Calculated properties

DFT-HSE06 gives Ag₆Si (R3̄m, rhombohedral) a mean atomic volume of 17.3 Å³ per atom.
r2SCAN+D3(BJ) predicts that SnHfBr6 (C2/m) (remark: doubtful: two programs disagree under rev-vdW-DF2) has a mean atomic volume of 32.7 Å³ per atom.